Formula; Case; Method; Remark; Energy relative to 2 perovskite BaZrO3 + 1 rock-salt BaO [meV per formula unit]
layered Ruddlesden-Popper perovskite Ba3Zr2O7; stress-free; GGA-PBEsol; not checked against measurements; -202.8